First-principles data

Ti3Ta2AlC2 in P3m1
functional: GGA-PBEsol
softest optical mode frequency at q = 0 (negative if unstable): 52.21 cm^-1

tetragonal Cs4TaSb3N8 in P-4, No. 81
functional: MACE-MPA-0 (machine-learned potential)
softest optical mode frequency at q = 0 (negative if unstable): -25.64 cm^-1

tetragonal Ti2MnFeIr2Al2 in P-4m2, No. 115
functional: GGA-PBEsol
softest optical mode frequency at q = 0 (negative if unstable): 126.4 cm^-1

orthorhombic Cs2ZnSi in Cmcm, No. 63
functional: PET-MAD-S 1.6 (machine-learned potential)
softest optical mode frequency at q = 0 (negative if unstable): 39.32 cm^-1

La2Ti2O5Se2 in I4/mmm
functional: MACE-MPA-0+D3(BJ) (machine-learned potential)
softest optical mode frequency at q = 0 (negative if unstable): 24.61 cm^-1

monoclinic BaLaNiPO6 in Cm, No. 8
functional: CHGNet 0.3.0 (machine-learned potential)
softest optical mode frequency at q = 0 (negative if unstable): -54.71 cm^-1

Fe5Pt4Co in P4/mmm
functional: GGA-PBEsol
softest optical mode frequency at q = 0 (negative if unstable): 48.02 cm^-1

cubic CH4 in I-43m, No. 217
functional: LDA
remark: doubtful: the pseudopotential, basis or grid may have caused an error
softest optical mode frequency at q = 0 (negative if unstable): 214.1 cm^-1

Ti4Co3IrP4 in P-43m
functional: PET-OMat-S (machine-learned potential)
softest optical mode frequency at q = 0 (negative if unstable): 147.0 cm^-1

tetragonal V5WRu4 in P4/mmm, No. 123
functional: MACE-MPA-0 (machine-learned potential)
softest optical mode frequency at q = 0 (negative if unstable): 63.36 cm^-1

orthorhombic Y3Fe3Sn in Cmcm, No. 63
functional: r²SCAN
remark: doubtful
softest optical mode frequency at q = 0 (negative if unstable): 42.12 cm^-1

trigonal Co2Pt7 in P-31m, No. 162
functional: GGA-PBEsol
softest optical mode frequency at q = 0 (negative if unstable): 68.90 cm^-1

monoclinic C6H4Br2O2S in Pc, No. 7
functional: rVV10
softest optical mode frequency at q = 0 (negative if unstable): 24.59 cm^-1

Cu2CdSnTe4 in Ama2
functional: SevenNet-l3i5 (machine-learned potential)
softest optical mode frequency at q = 0 (negative if unstable): 30.79 cm^-1

Sr3FeNb2O9 in P-3m1
functional: GGA-PBEsol
softest optical mode frequency at q = 0 (negative if unstable): -52.83 cm^-1

MnRhNiZn in Pmmm
functional: LDA
softest optical mode frequency at q = 0 (negative if unstable): 99.75 cm^-1

hexagonal Zn2WMoN4 in P-6m2, No. 187
functional: SevenNet-0 (machine-learned potential)
softest optical mode frequency at q = 0 (negative if unstable): 69.54 cm^-1

tetragonal ordered Cd0.2Hg0.8S in I-4, No. 82
functional: GGA-PBEsol
softest optical mode frequency at q = 0 (negative if unstable): 27.70 cm^-1

CS2 in Cmce, at 2 GPa
functional: rVV10
softest optical mode frequency at q = 0 (negative if unstable): 56.54 cm^-1

tetragonal Fe8Co in I4/mmm, No. 139
functional: PET-OMat-S (machine-learned potential)
softest optical mode frequency at q = 0 (negative if unstable): 141.5 cm^-1

W2MoRh in R-3m
functional: MACE-MPA-0 (machine-learned potential)
softest optical mode frequency at q = 0 (negative if unstable): -47.90 cm^-1

Nb3PbO6 in P6322
functional: MACE-MPA-0 (machine-learned potential)
softest optical mode frequency at q = 0 (negative if unstable): 31.61 cm^-1

tetragonal Y5BSe4 in I4/m, No. 87
functional: MACE-MPA-0 (machine-learned potential)
softest optical mode frequency at q = 0 (negative if unstable): 65.67 cm^-1

rhombohedral HfWCSi in R3m, No. 160
functional: MACE-MPA-0 (machine-learned potential)
softest optical mode frequency at q = 0 (negative if unstable): 97.68 cm^-1

BaCaHg2Bi4 in Imma
functional: PET-OMAD-S (machine-learned potential)
softest optical mode frequency at q = 0 (negative if unstable): 13.62 cm^-1

monoclinic HfSi3Se8 in C2/m, No. 12
functional: SevenNet-l3i5 (machine-learned potential)
softest optical mode frequency at q = 0 (negative if unstable): -107.6 cm^-1

rhombohedral ordered ZnS0.5Te0.5 in R3m, No. 160
functional: PET-OMAD-S (machine-learned potential)
softest optical mode frequency at q = 0 (negative if unstable): 49.59 cm^-1

trigonal RuNiAl in P3m1, No. 156
functional: PET-OMat-S (machine-learned potential)
softest optical mode frequency at q = 0 (negative if unstable): 70.02 cm^-1

Pd2AuAl in P4/mmm
functional: GGA-PBEsol
softest optical mode frequency at q = 0 (negative if unstable): 91.66 cm^-1

triclinic PbBiAsS5 in P-1, No. 2
functional: SevenNet-0 (machine-learned potential)
softest optical mode frequency at q = 0 (negative if unstable): 25.83 cm^-1

orthorhombic Fe3Pt4Ga in Pmmm, No. 47
functional: LDA
softest optical mode frequency at q = 0 (negative if unstable): 46.16 cm^-1

Co3Ni5 in P4/mmm
functional: EAM (force field)
softest optical mode frequency at q = 0 (negative if unstable): 82.53 cm^-1